First-principles data

Crystal & Symmetry & Method & Result \\
\hline
Ho₄AlS₂ & Cmcm & r2SCAN+rVV10 & ρ 7.54 g/cc; energy above the convex hull of competing phases 13 meV per atom; density of states at the Fermi level 0.58 per eV per atom \\
Cs2LiBr3 & Cmcm & r2SCAN+rVV10 & ρ 4.01 g/cc; energy above the convex hull of competing phases 5 meV per atom; E_coh 3.22 eV per atom \\